Computed values

TlCdTeCl [P3m1] by r2SCAN+rVV10 → m_e* in the ab plane 0.16 m₀, c-axis electron effective mass 1.6 m₀